Q: What does HSE06 (partly with r²SCAN force constants) + T-matrix and Boltzmann transport give for Ga on C's site in 4H-SiC (space group P63mc) (4H polytype, hexagonal (h) C site, charge +2, 3 unpaired electrons, no free-carrier scattering, 1e20 defects/cm³) (remark: the same calculation in r2SCAN missed its lab check on dopants that give free carriers; the defect's scattering is probably a little low; leaves out scattering by the defect's spin or reorientation; from a small supercell, whose images affect the defect strongly)?
A: The κ_L (⊥ c, 300 K) is 179 W/mK and the lattice contribution to the thermal conductivity in the c direction at 300 K is 158 W/mK.

Q: What does r²SCAN + T-matrix and Boltzmann transport give for Hf replacing In in indium gallium zinc oxide (space group R3m) (ordered structure, charge state +1, phonon-carrier scattering neglected, directionally averaged) (remark: this method missed its lab check on dopants that give free carriers; the defect's scattering is probably a little low; the real, disordered material conducts heat much less well)?
A: The phononic thermal conductivity at 300 K with 1 × 10¹⁷ defects per cubic centimeter is 24.8 W/mK, the κ_lat(300 K) at a defect concentration of 1×10¹⁸ cm⁻³ is 24.6 W/mK, the phonon contribution to the thermal conductivity at 300 K with 1 × 10¹⁹ defects per cm³ is 24.0 W/mK, the k_ph (300 K, defect conc. 1e20 cm⁻³) is 21.8 W/mK and the lattice thermal conductivity at 300 K for a defect concentration of 1 × 10²¹ cm⁻³ is 15.3 W/mK.